DFT results

Q: What does HSE06 on r2SCAN geometries give for an O atom (bonded to 1 In and 2 Ga; 2.76 Å from the defect) (the higher in coupling of 2 such) at an O vacancy holding two H (charge +2; as one H on metal and a hydroxyl; the missing O was bonded to 2 In, 1 Ga and 1 Zn; nearest metals Ga at 1.7 Å, Zn at 2.0 Å, In at 2.6 Å, In at 2.9 Å and Ga at 3.1 Å) in low-density amorphous InGaZnO₄ (5.53 g/cm³) (remark: such values missed their lab check; a learned potential made the glass)?
A: The C_Q(¹⁷O) is 6.35 MHz.